compound & symmetry & system & method & remark & result \\
\hline
CrMn2O5 & P-1 & - & DFT-r2SCAN & - & spontaneous magnetization 0.59 T \\
ferroelectric LN & R3c & Ru_Nb & r2SCAN with HSE06 band edges & further charges may be stable & transition level ε(2−/−) measured from the VBM 3.55 eV; transition level ε(2−/−) measured down from the CBM 1.48 eV; transition level ε(3−/2−) measured from the VBM 3.94 eV; transition level ε(3−/2−) measured down from the CBM 1.09 eV \\
Fe2YSi2 & I4/mmm & (001) face, Y-terminated, with Si beneath & DFT-r2SCAN & - & work function 2.6 eV \\
Ag4K2S3 & C2/m & hole self-trapping & DFT-r2SCAN & no self-trapped carrier was found & self-trapping energy 0.00 eV \\
Rb2LiLaB2O6 & P21/c & (001) face, BO-terminated, with Rb beneath & DFT-r2SCAN & - & E_surf 0.8 J m-2 \\
WBa4N4Cl2 & P21/m & (100) face, Ba-terminated, with N beneath, from the bulk band edges & DFT-HSE06 & - & EA 0.2 eV \\
Ir4Ge3Si & Pm & (101) face, Ge-terminated, with Si beneath & DFT-r2SCAN & - & work function 5.1 eV \\
double perovskite barium indium tantalate & - & Va_In & r2SCAN with HSE06 band edges & - & no. of unpaired e⁻ (charge +3) 0.00; no. of unpaired e⁻ (charge +2) 1; no. of unpaired e⁻ (charge +1) 0.00; no. of unpaired e⁻ (charge -3) 0.00 \\